Calculated properties

## hexagonal La2O3, C substituting for La, net spin 3 μB at charge +4 and 2 μB at charge +3, in a metastable form at charge +3
DD-r2SCAN results
remark: it has rearranged away from the named sites; the same atoms are lower as another defect; the spin is unsure; from an extrapolated curve; such values missed their lab check
relaxation energy (charge +4, from the geometry of charge +3): 1.08 eV
Huang Rhys factor (charge +4, from the geometry of charge +3): 40

## Si, substitutional O dopant, net spin 0 μB at charge 0 and 1 μB at charge -1
HSE06 results
remark: it has rearranged away from the named sites; such values missed their lab check
relaxation energy (charge 0, from the geometry of charge -1): 0.15 eV
Huang Rhys factor (charge 0, from the geometry of charge -1): 10
effective phonon energy (charge 0, along the 0/-1 configuration coordinate): 14 meV
relaxation energy (charge -1, from the geometry of charge 0): 0.18 eV
Huang Rhys factor (charge -1, from the geometry of charge 0): 11
effective phonon energy (charge -1, along the 0/-1 configuration coordinate): 16 meV

## 4H-CSi, Sc–H defect pair (Sc(Si)–H(i)), on the quasi-cubic site of Si, net spin 1 μB at charge -1 and 0 μB at charge -2, in a metastable form at charge -1
HSE06 results
remark: one charge is never the lowest (negative U); such values missed their lab check
relaxation energy (charge -1, from the geometry of charge -2): 0.44 eV
Huang Rhys factor (charge -1, from the geometry of charge -2): 8.9
effective phonon energy (charge -1, along the -1/-2 configuration coordinate): 43 meV
relaxation energy (charge -2, from the geometry of charge -1): 0.68 eV
Huang Rhys factor (charge -2, from the geometry of charge -1): 11
effective phonon energy (charge -2, along the -1/-2 configuration coordinate): 56 meV

## anatase (O2Ti), Mg substituting for Ti, net spin 2 μB at charge +2 and 1 μB at charge +1
r2SCAN results
remark: the same atoms are lower as another defect; one charge would lose its carrier to a band; from an extrapolated curve; such values missed their lab check
relaxation energy (charge +2, from the geometry of charge +1): 0.81 eV
Huang Rhys factor (charge +2, from the geometry of charge +1): 20

## beta-Ga2O3 (#12), Al–vacancy defect pair (Al(Ga)–v(O)), on the O site with 3 Ga neighbours at a mean 1.91 Å and the Ga site with 6 O neighbours at a mean 2.00 Å, net spin 0 μB at charge +2 and 1 μB at charge +1, in a metastable form at charge +2
HISS results
remark: one charge is never the lowest (negative U); the pair isn't bound at some charges; such values missed their lab check
relaxation energy (charge +2, from the geometry of charge +1): 1.99 eV

## tetragonal SrTiO3 (I4/mcm), Hg on Ti's site, net spin 1 μB at charge +1 and 0 μB at charge 0, in a metastable form at charge +1
HISS results
remark: one charge is never the lowest (negative U); depends on the cell's size; may include a distortion of the host itself; such values missed their lab check
relaxation energy (charge +1, from the geometry of charge 0): 1.10 eV
Huang Rhys factor (charge +1, from the geometry of charge 0): 25
effective phonon energy (charge +1, along the +1/0 configuration coordinate): 36 meV
relaxation energy (charge 0, from the geometry of charge +1): 1.21 eV
Huang Rhys factor (charge 0, from the geometry of charge +1): 27
effective phonon energy (charge 0, along the +1/0 configuration coordinate): 38 meV

## monoclinic O2Zr (#14), Mn substituting for Zr, net spin 4 μB at charge -1 and 5 μB at charge -2
DD-r2SCAN results
remark: such values missed their lab check
relaxation energy (charge -1, from the geometry of charge -2): 1.44 eV
Huang Rhys factor (charge -1, from the geometry of charge -2): 31
effective phonon energy (charge -1, along the -1/-2 configuration coordinate): 42 meV
relaxation energy (charge -2, from the geometry of charge -1): 1.64 eV
Huang Rhys factor (charge -2, from the geometry of charge -1): 42
effective phonon energy (charge -2, along the -1/-2 configuration coordinate): 35 meV

## zincblende SZn, missing S atom, net spin 1 μB at charge +1 and 0 μB at charge 0
r2SCAN results
remark: one charge is never the lowest (negative U); such values missed their lab check
relaxation energy (charge 0, from the geometry of charge +1): 1.29 eV

## As2Se3 (C2/m), B on As's site, on the 4i site with 6 Se neighbours at a mean 2.69 Å
r2SCAN+rVV10 with HSE06 band edges results
remark: unreliable, as a larger cell changes the relaxation energy greatly; this method missed its lab check on levels
relaxation energy (electron capture at charge -1): 0.80 eV

## GaN, Fe–vacancy defect pair (Fe(Ga)–v(Ga)), net spin 3 μB at charge +1 and 2 μB at charge 0
r2SCAN results
remark: the spin is unsure; may be a broken-symmetry spin state; such values missed their lab check
relaxation energy (charge +1, from the geometry of charge 0): 0.30 eV
Huang Rhys factor (charge +1, from the geometry of charge 0): 6.8
effective phonon energy (charge +1, along the +1/0 configuration coordinate): 30 meV
relaxation energy (charge 0, from the geometry of charge +1): 0.30 eV
Huang Rhys factor (charge 0, from the geometry of charge +1): 6.9
effective phonon energy (charge 0, along the +1/0 configuration coordinate): 30 meV

## hafnon (HfO4Si), Bi substituting for Hf, net spin 1 μB at charge 0 and 0 μB at charge -1
r2SCAN results
remark: such values missed their lab check
relaxation energy (charge 0, from the geometry of charge -1): 0.79 eV
Huang Rhys factor (charge 0, from the geometry of charge -1): 13
effective phonon energy (charge 0, along the 0/-1 configuration coordinate): 49 meV
relaxation energy (charge -1, from the geometry of charge 0): 0.88 eV
Huang Rhys factor (charge -1, from the geometry of charge 0): 15
effective phonon energy (charge -1, along the 0/-1 configuration coordinate): 51 meV

## AsGa, vacancy–H defect pair (v(Ga)–H(i)), net spin 2 μB at charge 0 and 1 μB at charge -1
HSE06 results
remark: the spin is unsure; from an extrapolated curve; such values missed their lab check
relaxation energy (charge 0, from the geometry of charge -1): 0.15 eV
Huang Rhys factor (charge 0, from the geometry of charge -1): 13

## beta-N4Si3, Ge–H defect pair (Ge(Si)–H(i)), net spin 0 μB at charge +1 and 1 μB at charge 0
DD-r2SCAN results
remark: it has rearranged away from the named sites; one charge is never the lowest (negative U); such values missed their lab check
relaxation energy (charge +1, from the geometry of charge 0): 3.32 eV

## CdTe, Ru substituting for Cd, net spin 1 μB at charge +1 and 2 μB at charge 0, in a metastable form at charge 0
HISS results
remark: a lower electronic state was found; such values missed their lab check
relaxation energy (charge +1, from the geometry of charge 0): 0.34 eV
Huang Rhys factor (charge +1, from the geometry of charge 0): 38
effective phonon energy (charge +1, along the +1/0 configuration coordinate): 8 meV
relaxation energy (charge 0, from the geometry of charge +1): 0.35 eV
Huang Rhys factor (charge 0, from the geometry of charge +1): 39
effective phonon energy (charge 0, along the +1/0 configuration coordinate): 8 meV

## α-quartz O2Si, vacancy–H defect pair (v(Si)–H(i)), net spin 1 μB at charge 0 and 0 μB at charge -1, in a metastable form at charge 0 and -1
HISS results
remark: such values missed their lab check
relaxation energy (charge 0, from the geometry of charge -1): 1.70 eV
Huang Rhys factor (charge 0, from the geometry of charge -1): 44
effective phonon energy (charge 0, along the 0/-1 configuration coordinate): 33 meV
relaxation energy (charge -1, from the geometry of charge 0): 1.65 eV
Huang Rhys factor (charge -1, from the geometry of charge 0): 37
effective phonon energy (charge -1, along the 0/-1 configuration coordinate): 38 meV

## OZn, As substituting for Zn, net spin 0 μB at charge +3 and 1 μB at charge +2
HSE06 results
remark: one charge is never the lowest (negative U); from an extrapolated curve; such values missed their lab check
relaxation energy (charge +2, from the geometry of charge +3): 1.03 eV
Huang Rhys factor (charge +2, from the geometry of charge +3): 30